| Formula | Space group | Case | Functional | Remark | Result |
|---|---|---|---|---|---|
| CH3O-covered Mo(111) | - | periodic surface cell of 1.2 square nanometres | rev-vdW-DF2 | the surface itself rearranges | work function (11.6 per nm²) 3.03 eV; mean Bader charge per adsorbate (11.6 per nm²) -0.59 e; work function (13.3 per nm²) 3.25 eV; mean Bader charge per adsorbate (13.3 per nm²) -0.60 e |
| monoclinic hafnium dioxide | - | substitutional Pd on the Hf site (Pd_{Hf}), spin magnetic moments of 1 and 0 μB in charge states -1 and -2, respectively, metastable in charge state -2 | HISS | a lower electronic state was found; such barriers missed their lab check, and real ones can be far lower | classical capture barrier from the configuration-coordinate curves (electron capture at charge -1) 0.58 eV; Marcus capture barrier (electron capture at charge -1) 0.53 eV |
| the gas-phase reaction InCpCl2 → InCl2 + Cp | - | - | ωB97M(2)//PBE0-D3(BJ) | not checked against measurements | bond dissociation enthalpy at 298 K 225.9 kJ/mol |
| a-In–Ga–Zn–O with cation ratio In:Ga:Zn = 10:1:1 | - | In atom (neighbours O at 2.11, 2.16, 2.17, 2.17 and 2.23 Å; H at 2.00 Å; nearest metal In at 3.19 Å; 2.0 Å from the defect) at an O vacancy holding two H (charge 0; as two H on metals; the missing O was bonded to 4 In; nearest metals In at 2.1 Å, In at 2.2 Å, In at 2.3 Å, In at 2.3 Å and In at 3.4 Å) | DFT (r2SCAN) | such values missed their lab check, which had only other elements; a learned potential made the glass | quadrupole coupling C_Q of ¹¹⁵In 77 MHz; field-gradient asymmetry η 0.60 |
| Si0.5Ge0.5(001)-(2×1):H, with the reaction site excluded from the H coverage | - | reaction SiHCl3(g) → SiHCl2* + Cl* (dissociative adsorption) at the two atoms of one dimer (bare Si and bare Si), 2.46 nm² simulation cell | r2SCAN+rVV10 | one random arrangement of the alloy | zero-point correction to the activation barrier (from the adsorbed state) -0.01 eV; zero-point correction to the transition-state energy (relative to the separated reactants) 0.00 eV; zero-point correction to the adsorption energy before reaction 0.01 eV; zero-point correction to the reaction energy (from the separated reactants to the product) 0.02 eV |
| O vacancy in a-InGaZnO4 | - | simulation cell of 168 atoms, sample ID 5 | HSE06 (relaxed in HSE06) + transition-state theory with r2SCAN prefactors | a learned potential made the glass; not checked against measurements; corrected for the glass's own relaxation | log10 of the defect's diffusivity in cm²/s (at 100 °C, Fermi level at the conduction band minimum, with trapping at charge 0) -17.6; log10 of the defect's diffusivity in cm²/s (at 200 °C, Fermi level at the conduction band minimum, with trapping at charge 0) -14.2; log10 of the defect's diffusivity in cm²/s (at 300 °C, Fermi level at the conduction band minimum, with trapping at charge 0) -12.0; log10 of the defect's diffusivity in cm²/s (at 400 °C, Fermi level at the conduction band minimum, with trapping at charge 0) -10.5 |
| rock-salt MgO | - | (001) film clamped to the lattice of VN, space group I4/mmm, pseudocubic axes a ≤ b, single domain at 0 K and fixed strain | r2SCAN+rVV10 with PBEsol's Born charges and ε∞ | not checked against measurements; r2SCAN+rVV10 misses the rise in permittivity seen in real (Be,Mg)O films | permittivity between fields of ±1 MV/cm (normal to the film) 12.0; polarization induced by 1 MV/cm (normal to the film) 0.97 μC/cm²; energy density stored at 1 MV/cm (normal to the film) 0.49 J/cm³ |
| alpha-quartz silicon dioxide | - | substitutional Pt on the Si site (Pt_{Si}), net magnetization 1 μB (q = -3), 0 μB (q = -4) | hybrid DFT (HSE06) | one charge is never the lowest (negative U); an unsure charge correction; one vibration describes it poorly; such values missed their lab check | Huang Rhys factor (charge -3, from the geometry of charge -4) 40; effective phonon energy (charge -3, along the -3/-4 configuration coordinate) 29 meV; Huang Rhys factor (charge -4, from the geometry of charge -3) 55; effective phonon energy (charge -4, along the -3/-4 configuration coordinate) 19 meV; emission width at 0 K (hole capture at charge -4) 0.56 eV |
| the reaction Si2H6* + I* → SiH3SiH2* + HI* on Si-terminated hexagonal MoSi2(10-11) | - | - | r2SCAN+rVV10//rev-vdW-DF2 | the same calculation in rev-vdW-DF2 missed its lab check; the surface itself rearranges | activation barrier from the separately adsorbed reactants 1.49 eV |
| clean (110) facet of W | - | reaction HfCp(NMe2)3 → C11H22HfN3* + H* (by C-H scission; HfCp(NMe2)3 = (cyclopentadienyl)tris(dimethylamido)hafnium), 1.13 nm² periodic slab model | r2SCAN+rVV10 | this method missed its lab check on barriers; crowded by its periodic images; the adsorbed molecule has a nearly broken bond | activation barrier (from the adsorbed state) 0.95 eV |
| monoclinic zirconium oxide | - | substitutional Ca on the Zr site (Ca_{Zr}), net magnetization 1 μB (q = -1), 0 μB (q = -2) | HSE06 + one-dimensional multiphonon theory | one charge is never the lowest (negative U); the carrier changes its orbital on the way; the host also self-traps holes; from an extrapolated curve; near or past the s-wave limit, so it only shows fast capture; such values missed their lab check badly, and real capture can be far faster | direct multiphonon capture cross-section at 300 K (hole capture at charge -2) 1.3e-12 cm²; direct multiphonon capture cross-section at 150 K (hole capture at charge -2) 2.6e-12 cm²; direct multiphonon capture cross-section at 450 K (hole capture at charge -2) 8.6e-13 cm²; direct multiphonon capture coefficient at 300 K (hole capture at charge -2) 8.4e-06 cm³/s; activation energy of the capture cross-section near 300 K (hole capture at charge -2) -0.03 eV |
| the gas-phase reaction SiCl2(CH3)2 → C2H6 + SiCl2 | - | - | PBE0-D3(BJ) | not checked against measurements | reaction enthalpy at 298 K 221.2 kJ/mol; reaction entropy at 298 K and 1 bar 151 J/(mol K) |
| polar Pca2₁ phase of Hf0.5Zr0.5O2 with 6.25 cat.% Ti | - | (111) film with ε_xx = ε_yy = +2% in the film plane, one Hf15Zr15Ti2O64 SQS supercell, homogeneous reversal, former spacer layers carrying the polarization afterwards and former polar layers acting as spacers | r2SCAN+rVV10 | this method missed its lab check; another path to the same state is lower; real films switch at far lower fields | intrinsic coercive field from the path's steepest slope (forward) 10.5 MV/cm; intrinsic coercive field from the path's steepest slope (backward) 10.8 MV/cm |
| near-interface N vacancy in Al2O3/GaN(0001) | - | depth 1.5 Å in GaN, interface 1 = Ga-polar (0001) GaN meeting Al2O3, 4 Ga nearest neighbours | HISS | one site in one model; a metastable level in HSE06; the same calculation in HSE06 missed its lab check | transition level above valence band of GaN (0/-1) 3.24 eV |
| hydroxylated anatase TiO2(001) with 4.7 terminal OH/nm² | - | reaction O-H* + O-Ti(NMe2)3* → (O)2Ti(NMe2)2* + HNMe2 (later ligand exchange; following O-H* + Ti(NMe2)4 → O-Ti(NMe2)3* + HNMe2; the grafted Ti is bonded to one O of the surface), 1.28 nm² simulation cell | RPBE//r2SCAN+rVV10 | not checked against measurements | reaction energy (to the separated products, at the best site found) 0.28 eV |
| uncovered (0001) face of ruthenium | - | C atom (bonded to H, 2 C and Mo; one of 5 alike) of intact adsorbed Mo(C6H6)2, 0.99 nm⁻² coverage | RPBE ΔSCF on r2SCAN+rVV10 geometries | its lab check passed, but had no case like this; partly dissociated, with a bond stretched by over 18%; at best metastable, as a reacted form is lower | core-level C 1s binding energy (from the Fermi level, calibrated to one measured line) 284.57 eV |
| amorphous Ga-Zn oxide (Ga:Zn = 5:1) | - | Ga atom (bonded to 5 O; 2.52 Å from the defect) at interstitial H (charge +1; as a hydroxyl; nearest metals Ga at 2.5 Å, Ga at 2.5 Å, Zn at 2.5 Å, Zn at 2.5 Å and Ga at 2.6 Å) | LAK on r2SCAN geometries | such values missed their lab check; a learned potential made the glass; includes a lasting rearrangement of the glass | quadrupole coupling C_Q of ⁷¹Ga -24.1 MHz |
| clean (100)-oriented MgO surface | - | O atom (bonded to Mo, and to Mg of the surface; O-Mo 1.72 Å, O-surface Mg 2.13 Å) of intact adsorbed MoO2Cl2, 0.71 nm⁻² coverage | r2SCAN ΔSCF on r2SCAN+rVV10 geometries | not checked against measurements; a bond of the surface opens; less sure, as electrons probably drifted into a level that the hole pulls down | core-level O 1s binding-energy shift (relative to O bonded to Mo in gaseous MoO2Cl2) -3.09 eV; final-state (screening) part of the O 1s shift (relative to O bonded to Mo in gaseous MoO2Cl2) -1.34 eV |
| the aqueous reaction Si(OH)(CH3)3 + H3PO4 → Si(CH3)3(OP(O)(OH)2) + H2O | - | undissociated molecules at 1 mol/L in pure water, no explicit solvent | ωB97M-V/SMD//B3LYP-D4 | checked against only a few measurements | Gibbs energy of reaction at 25 °C -9.9 kJ/mol; electronic energy of reaction -28.2 kJ/mol |
| Cu(111) with Ti in a quarter of its top layer | - | - | RPBE | the added element's arrangement is assumed | work function 4.15 eV |
| wurtzite zinc(II) oxide | P6_3mc, No. 186 | Zn self-interstitial neighboring substitutional Ag on the Zn site (Zn_{i}–Ag_{Zn}), charge +1, atom: O with 4 Zn at 1.94 to 2.31 Å and 1 Ag at 2.12 Å, 2.1 Å from the defect | r2SCAN ΔSCF | such values missed their lab check | core-level O 1s binding-energy shift (relative to the perfect crystal) -0.17 eV; initial-state part of the O 1s shift (relative to the perfect crystal) 0.11 eV; final-state (screening) part of the O 1s shift (relative to the perfect crystal) -0.28 eV |
| a-In–Ga–Zn–O with cation ratio In:Ga:Zn = 1:2:1 | - | O atom (bonded to 1 In and 2 Ga; 3.41 Å from the defect) at an O vacancy holding one H (charge -1; as H on metal; the missing O was bonded to 1 In, 2 Ga and 1 Zn; nearest metals Zn at 1.8 Å, In at 2.2 Å, Ga at 2.4 Å, Ga at 3.1 Å and Zn at 3.4 Å) | HSE06 on r2SCAN geometries | such values missed their lab check; a learned potential made the glass; it may ionize in a larger cell; metals trap two of the electrons, and in HSE06 such forms are almost never as stable as charge +1 | quadrupole coupling C_Q of ¹⁷O 5.31 MHz |
| O2(ads) → 2 O(ads) on Ir(111) with 9.7 preadsorbed O atoms per nm² | - | periodic surface cell of 1.03 square nanometres | harmonic transition-state theory on RPBE//rev-vdW-DF2 | the layer rearranges into a higher form than its reference, and a lower one may exist; the barrier may be too high, as the path starts above the reactants' lowest state; the search may have missed a lower arrangement of the layer; the reactant is unbound in this method, so this means little | log10 of the forward rate constant in s⁻¹ (200 °C) 8.1; log10 of the forward rate constant in s⁻¹ (300 °C) 9.0; log10 of the forward rate constant in s⁻¹ (400 °C) 9.6 |
| amorphous In-Ga-Zn oxide (In:Ga:Zn = 1:4:1) | - | O atom (bonded to 3 Ga; to 1 In and 2 Ga without the defect; 1.75 Å from the defect) at an O vacancy (charge +2; the missing O was bonded to 1 In and 2 Ga; nearest metals Ga at 1.7 Å, Ga at 2.1 Å, In at 2.8 Å, Zn at 3.0 Å and Ga at 3.4 Å) | HSE06 on r2SCAN geometries | such values missed their lab check; a learned potential made the glass | quadrupole coupling C_Q of ¹⁷O 5.17 MHz |